Simulation summary

r²SCAN run on monoclinic Sc5Se2 in C2/c, (110)-oriented surface finished: electron work function = 2.79 eV
HSE06 run on sinoite (disilicon dinitride oxide) finished: computed E_gap = 6.63 eV
GGA-PBEsol run on Ac3P2S in Immm, (001) surface finished: electron work function = 2.26 eV
r²SCAN run on hexagonal Ni4ThB in P6/mmm, (10-11)-oriented surface, spin-paired calculation finished: electron work function = 3.95 eV